Computed values

According to r2SCAN, an O atom (bonded to 1 Ga and 2 Zn; 3.65 Å from the defect) at an O vacancy holding one H (charge +1; as H on metal; the missing O was bonded to 1 In and 2 Ga; nearest metals Ga at 1.8 Å, Ga at 1.8 Å, In at 2.2 Å, Zn at 3.4 Å and In at 3.4 Å) in a-InGaZnO4 at a low density of 5.53 g/cm³ (remark: not checked against measurements; a learned potential made the glass; without the cell's charged background, about 0.2 eV higher per unit of positive charge; with the core hole its sign may differ) has an initial-state O 1s binding-energy shift (relative to its element's mean in the defect-free film) of -0.25 eV and an initial-state O 1s binding-energy shift (relative to the same atom without the defect) of -0.07 eV.